Calculated properties

r2SCAN predicts that YCuO3 (P63/mmc) has a formation energy of -2.23 eV/atom.
r2SCAN predicts that Al2VO4(PO4) (P1) has a formation energy of -2.83 eV/atom.
PBEsol gives platinum digermanide (Fm-3m) a formation energy of -0.35 eV/atom.
r2SCAN gives indium oxyiodide (Pmmn) a formation energy of -1.27 eV/atom.
r2SCAN+rVV10 gives Re3SnAs3P3 (Fmm2) a formation energy of -0.21 eV/atom.
r2SCAN gives Ce4PdTl12 (Im-3m) a formation energy of -0.35 eV/atom.
r2SCAN gives InGeP (Imm2) a formation energy of -0.13 eV/atom.
PBE gives V2Be (I4/mmm) a formation energy of 0.03 eV/atom.
r2SCAN+rVV10 predicts that inverse perovskite Ti3InN has a formation energy of -1.01 eV/atom.
When MgGeO3 (phase not stated) is measured, the formation enthalpy is -1208.3 kJ/mol, or -2.5046 eV/atom (298 K). r2SCAN gives CaIrO3-type magnesium metagermanate a formation energy of -2.21 eV/atom.
r2SCAN predicts that Zn3Sb4O6F6 (I-43m) has a formation energy of -1.98 eV/atom.
r2SCAN+rVV10 gives Ba2SrWO6 (R-3) a formation energy of -3.06 eV/atom.
r2SCAN+rVV10 predicts that SrZnAsP (P21/m) has a formation energy of -0.85 eV/atom.
r2SCAN predicts that CsTaWN4 (P63) has a formation energy of -0.88 eV/atom.
HSE06+D3 predicts that CsCrCl3 (I4/mcm) has a formation energy of -1.89 eV/atom.
r2SCAN gives SnTaS2 (P63/mmc) a formation energy of -0.94 eV/atom.